Computed values

Within DFT (PBE), the (10$\bar{1}$0) facet of anti-CdI2-type dititanium oxide (7.7 Å slab) is found to have a surface formation energy of 2.60 J/m2.
Within DFT (PBE), the (001) facet of B31 manganese phosphide (5.9 Å slab) is found to have a surface formation energy of 1.95 J/m2.
The (100) surface of Ag (C2/m) (5.9 Å film) was studied in DFT (PBEsol) (remark: doubtful: it includes the strain energy of another functional's geometry), where its surface formation energy equals 1.18 J/m2. Measurements on Ag (Fm-3m) find a mean surface energy of 1.12 J/m² (at the melting point).
Within DFT (PBE), trigonal In3TeSeS (11-20) (P3m1, #156) (6.2 Å film) (remark: doubtful: it includes the strain energy of another functional's geometry) is found to have a surface formation energy of 0.18 J/m2.
Within DFT-LDA, the (100) facet of Pd$_{2}$GeSi (No. 31) (5.2 Å slab) (remark: doubtful: it includes the strain energy of another functional's geometry) is found to have a surface formation energy of 1.47 J/m2.
Within r2SCAN meta-GGA, the (100) facet of Ga$_{3}$As$_{2}$Sb (No. 119) (10.3 Å slab) (remark: doubtful: it includes the strain energy of another functional's geometry) is found to have a surface formation energy of 0.64 J/m2.
Within EAM (force field), the (010) facet of W$_{5}$Mo (No. 65) (6.7 Å slab) is found to have a surface formation energy of 2.50 J/m2.
The (010) facet of Cd$_{3}$SSe$_{2}$ (No. 44) (19.1 Å slab) was studied in CHGNet 0.3.0 (machine-learned potential), where its surface formation energy equals 0.15 J/m2.
Within rigid-ion Morse (force field), the (001) surface of rock-salt ZnO (Fm-3m) (19.2 Å film) is found to have a surface formation energy of 1.01 J/m2.
Within RPBE, the (001) facet of rock-salt lead selenide (No. 225) (18.3 Å slab) (remark: doubtful: it includes the strain energy of another functional's geometry) is found to have a surface formation energy of 0.07 J/m2.
The (11$\bar{2}$0) facet of ZrNbC$_{2}$ (No. 166) (9.6 Å slab) was studied in DFT (PBE) (remark: doubtful: it includes the strain energy of another functional's geometry), where its surface formation energy equals 3.11 J/m2.
Within PET-OMAD-S (machine-learned potential), the (001) facet of MnP-type platinum silicide (11.8 Å slab) is found to have a surface formation energy of 1.68 J/m2.
The (100) facet of rutile chromium dioxide (8.8 Å slab) was studied in DFT (PBEsol), where its surface formation energy equals 1.14 J/m2.
Within PW91, the (0001) facet of hcp palladium (4.6 Å slab) is found to have a surface formation energy of 1.35 J/m2. In the lab, Pd (fcc, Fm-3m) shows a mean surface energy of 2.1 J/m².
The (100) facet of Nb$_{2}$AsP (No. 44) (8.5 Å slab) was studied in PET-OMAD-S (machine-learned potential), where its surface formation energy equals 2.51 J/m2.
The (110) facet of lithium vanadium oxyfluoride (Li$_{2}$VO$_{2}$F) (No. 12) (7.9 Å slab) was studied in DFT (PBE) (remark: doubtful: it includes the strain energy of another functional's geometry), where its surface formation energy equals 1.02 J/m2.